Computed values

[r2SCAN on r2SCAN+rVV10 geometries] surface of dried amorphous SiO₂, with exposed Si atoms under strain and 1.4 free OH per square nanometre, intact adsorbed SiMe2(NMe2)2, adsorbate coverage of 0.69 per nm² (remark: one small patch, and a learned potential made the glass; the surface is metastable, as it has a lower form): adsorbate-induced vacuum level shift relative to the adsorbate-free surface = -1.34 eV